First-principles data

crystal  space group  method  remark  formation energy per atom [eV per atom]
HfCuF6  R-3  SevenNet-0 (machine-learned potential)  -  -2.90
Ti3PtS6Se2  P3m1  vdW-DF-C09  doubtful: it includes the strain energy of another functional's geometry  -1.24
ScMnGe  P-62m  PBEsol  -  -0.60
Mo2CrN  P63/mmc  vdW-DF-cx  doubtful: it includes the strain energy of another functional's geometry  -0.04
Hg2ZnSe2Te  I-4m2  MS-B86bl  doubtful: it includes the strain energy of another functional's geometry  -0.30
Tl2YBiS4  Imma  r2SCAN  doubtful: it includes the strain energy of another functional's geometry  -0.97
Mn2Li5Ga  Pbam  r2SCAN  -  0.00
SnCu2Zn3O6  P31m  BLYP  doubtful: it includes the strain energy of another functional's geometry  -1.15
IrNiAg3Pt2  Cm  HSE06  doubtful  0.12
TiMoPd4  C2/m  LDA  doubtful: it includes the strain energy of another functional's geometry  -0.42
C6H7NTe3  P21/m  rVV10  -  0.16
SrAu4As4  I4/m  PBEsol  -  -0.26
CuAu5  C2/m  r2SCAN  -  -0.01
Sn2H7N3O2  P-1  r2SCAN+D3(BJ)  -  -0.04
Ga4In3N7  R3m  PBEsol  -  0.04
C8H7SbTe2  P21  r2SCAN+D3(BJ)  -  0.25
TaCr3Al2C2  P3m1  HSE06  -  0.13
CaSrZn2Sn2  P-3m1  PET-OMat-S (machine-learned potential)  -  -0.51
CoPt2In3  P-3m1  MS1  doubtful: it includes the strain energy of another functional's geometry  -0.32
Nb3Ni4  I4/mmm  r2SCAN  -  -0.18
RbPbIBr2  Cmc21  PBEsol  -  -1.31
InAl4BAs6  P3m1  OFR2  -  -0.30
HfRh5  Cmmm  PET-OMat-S (machine-learned potential)  -  -0.46
MnAu4Cd3  I4/mmm  WC  doubtful: it includes the strain energy of another functional's geometry  -0.14